First-principles data

crystal & symmetry & case & method & remark & result \\
\hline
BaCu$_{2}$B$_{2}$ & I4/mmm & - & PBEsol & - & resistivity times mean free path, ρλ (in the basal plane) 10.77 10⁻¹⁶ Ω m²; resistivity times mean free path, ρλ (along c) 17.86 10⁻¹⁶ Ω m²; Poisson's ratio (Hill average) 0.280; longitudinal speed of sound in a polycrystal 4.634 km/s; transverse speed of sound in a polycrystal 2.562 km/s; elastic Debye temperature 339.4 K \\
AgZn$_{2}$GaS$_{4}$ & I-42m & - & r²SCAN & - & lattice constant a 5.553 Å; lattice constant c 10.64 Å; density 4.420 g/cm³; mean distance to the nearest neighbour 2.328 Å; mean distance from Zn to its 4 nearest neighbours 2.348 Å \\
Sr$_{2}$Ta$_{2}$O$_{7}$ & Cmcm & external pressure of 20 GPa & PBEsol & without LO-TO splitting & top optical phonon 977 cm⁻¹ \\
Ca$_{3}$Sr$_{3}$As$_{4}$P$_{2}$ & P-62m & - & PBEsol & - & energy of formation -1.08 eV per atom \\